Simulation summary

According to PBEsol ΔSCF on r2SCAN+rVV10 geometries, a Ta atom (bonded to 5 Cl, and to 3 Rh of the surface) of intact adsorbed TaCl5 on adsorbate-free Rh(111) (coverage 1.01 per nm²) (remark: its lab check passed, but had no case like this; its calibration, in a metal, may not carry over; less sure for a transition metal in a compound) has a Ta 4f7/2 core-level binding energy (CLBE, Fermi-level reference, aligned to one measured peak) of 24.04 eV.

At the r2SCAN ΔSCF on r2SCAN+rVV10 geometries level, a surface Ta atom (bonded to 5 N, and to In of the adsorbate; 0.6 Å below the adsorbate-free surface's top heavy atom) beside reacted InMe3 (split into CH3In (on Ta) and 2 × CH3 (on Ta)) on distorted cubic TaN(100) without adsorbates (coverage 0.65 per nm²) (remark: its lab check passed, but had no case like this; the thin slab distorts; the surface is metastable, as it has a lower form; the slab is probably too thin, so it may be 0.4 eV off; its calibration, in a metal, may not carry over; other products may be lower) shows a Ta 4f7/2 core-level binding energy (CLBE, Fermi-level reference, aligned to one measured peak) of 23.77 eV.

At the r2SCAN ΔSCF on r2SCAN+rVV10 geometries level, a surface Ta atom (bonded to H and 10 Ta, and to O of the adsorbate; level with the adsorbate-free surface's top heavy atom) beside reacted EtOH (split into C2H5O (on Ta) and H (on Ta)) on bare Ta(110) (coverage 0.81 per nm²) (remark: other products may be lower) shows a Ta 4f7/2 core-level binding energy (CLBE, Fermi-level reference, aligned to one measured peak) of 22.23 eV, a Ta 4f7/2 core-level shift with respect to the substrate line of 0.66 eV, a Ta 4f7/2 CLS in the initial-state approximation, relative to the substrate peak of 0.73 eV and a final-state (screening) contribution to the Ta 4f7/2 binding energy shift from the substrate line of -0.07 eV.

According to r2SCAN ΔSCF on r2SCAN+rVV10 geometries, a Ta atom (bonded to 5 Cl, and to O of the surface) of intact adsorbed TaCl5 on hydroxylated monoclinic HfO2(-111), with 2.3 terminal OH and 2.3 bridging OH per nm² (coverage 0.76 per nm²) (remark: its lab check passed, but had no case like this; its calibration, in a metal, may not carry over; a bond of the surface opens; less sure, as electrons probably drifted into a level that the hole pulls down; less sure for a transition metal in a compound) has a Ta 4f7/2 core-electron binding energy (CEBE) from the adsorbate-free substrate's vacuum level on a scale anchored to one measured line of 31.95 eV.